Simulation summary

| Formula | Space group | Case | Method | Surface energy [J/m2] |
|---|---|---|---|---|
| orthorhombic CrVO4 | Cmcm | (111) surface | r2SCAN | 1.15 |
| Mn2Ga5 | P4/mbm | (310) surface | r2SCAN | 0.99 |